First-principles data

- Sc2S in P4/nmm, neutral O interstitial, 24-atom cell: r2SCAN+D3(BJ) density of states within about 0.4 eV of the Fermi energy 0.712 states/eV per atom
- tetragonal YSi2, Mn substituting for Y, 1 in 10: LDA density of states within about 0.4 eV of the Fermi energy 0.480 states/eV per atom, spin polarisation near the Fermi level -6.67 %, net spin magnetization integrated over the cell 3.355 μB, highest spin moment of any atom 3.119 μB
- rhombohedral BiY₈Te₄Se₃ in R3̄m, point defect Br_Se, 1-in-6 replacement: r²SCAN density of states within about 0.4 eV of the Fermi energy 0.449 states/eV per atom
- monoclinic AuPd₄Pt₃ in C2/m, point defect V_Pd⁰ (next to 3 Au, 4 Pd and 5 Pt), periodic cell with 32 atoms: HISS density of states within about 0.4 eV of the Fermi energy 0.897 states/eV per atom
- Mo in Im-3m: vdW-DF-cx density of states within about 0.4 eV of the Fermi energy 0.670 states/eV per atom
- CrB-type YSi in Cmcm, In substituting for Si, 1 in 16: LDA density of states within about 0.4 eV of the Fermi energy 0.571 states/eV per atom
- monoclinic AuFeSb₄ in P2₁/c, point defect Pd_Au, 1-in-4 replacement: WC density of states within about 0.4 eV of the Fermi energy 0.574 states/eV per atom
- monoclinic Ir₈YSr₃ in Cm: r²SCAN density of states within about 0.4 eV of the Fermi energy 0.799 states/eV per atom
- tetragonal IrTi₂Ge₂ in P4/mnc: r2SCAN+SOC density of states within about 0.4 eV of the Fermi energy 0.645 states/eV per atom
- SrCuNiP2 in I-4m2, Co substituting for Ni, 1 in 5: GGA-PBEsol density of states within about 0.4 eV of the Fermi energy 0.375 states/eV per atom
- hexagonal Sc₃C₂Sb in P6₃/mmc, point defect Nb_Sc (3-fold site), 1-in-18 replacement: GGA-PBEsol (remark: doubtful: the cells may differ in a second way, such as a distortion that only some of them made, so their differences needn't come from the stated change) density of states within about 0.4 eV of the Fermi energy 0.357 states/eV per atom
- rhombohedral Al₈Mn₅, point defect In_Al (next to 8 Al and 3 Mn), 1-in-16 replacement: GGA-PBEsol (remark: doubtful) density of states within about 0.4 eV of the Fermi energy 0.666 states/eV per atom, net spin magnetization integrated over the cell 0.026 μB, highest spin moment of any atom 1.455 μB
- hexagonal ordered Cu₃In₀.₅Ga₀.₅ in P6̄m2, point defect Li_Cu (site 1 of 2), 1-in-36 replacement: HISS density of states within about 0.4 eV of the Fermi energy 0.226 states/eV per atom
- cubic PdPtSc₂ in Fm3̄m, point defect Pd_Pt⁰, periodic cell with 32 atoms: WC density of states within about 0.4 eV of the Fermi energy 0.688 states/eV per atom
- 1T'-TaTe₂ in C2/m, point defect Hf_Ta (site 1 of 2), 1-in-9 replacement: HISS density of states within about 0.4 eV of the Fermi energy 0.288 states/eV per atom
- tetragonal Zn₃Zr₁₂Hf in P4/mmm, point defect Hf_Zr⁰ (site 1 of 5), periodic cell with 32 atoms: HSE density of states within about 0.4 eV of the Fermi energy 0.786 states/eV per atom
- V6AlSn in Pm-3, Ga substituting for Al, 1 in 4: GGA-PBEsol density of states within about 0.4 eV of the Fermi energy 1.391 states/eV per atom, spin polarisation near the Fermi level -6.63 %, net spin magnetization integrated over the cell 5.162 μB, highest spin moment of any atom 0.167 μB
- orthorhombic PtRhRuNb in Pmmm, point defect V_Ru⁰, periodic cell with 32 atoms: HSE density of states within about 0.4 eV of the Fermi energy 0.386 states/eV per atom
- monoclinic ordered Sn₀.₅Ge₀.₂₅Si₀.₂₅ in Pm, point defect V_Sn⁰ (site 3 of 6), periodic cell with 24 atoms: GGA-PBEsol (remark: doubtful) density of states within about 0.4 eV of the Fermi energy 0.263 states/eV per atom
- orthorhombic Al₈CuPt₂Ir in C222, point defect Al_Pt⁰ (next to 8 Al and 2 Ir), periodic cell with 36 atoms: GGA-PBEsol density of states within about 0.4 eV of the Fermi energy 0.408 states/eV per atom
- Ir2CuO6 in P42/mnm: AM05 density of states within about 0.4 eV of the Fermi energy 0.675 states/eV per atom
- HfNbN2 in Pbcm: GGA-PBEsol density of states within about 0.4 eV of the Fermi energy 0.312 states/eV per atom
- monoclinic EuPO₄, point defect V_O⁰ (site 4 of 4), periodic cell with 24 atoms: r²SCAN density of states within about 0.4 eV of the Fermi energy 0.297 states/eV per atom, spin polarisation near the Fermi level 100 %, net spin magnetization integrated over the cell 26 μB, highest spin moment of any atom 6.245 μB
- BaLaTe2 in P4/mmm, neutral La vacancy, 32-atom cell: r2SCAN+D4 (remark: doubtful) density of states within about 0.4 eV of the Fermi energy 0.380 states/eV per atom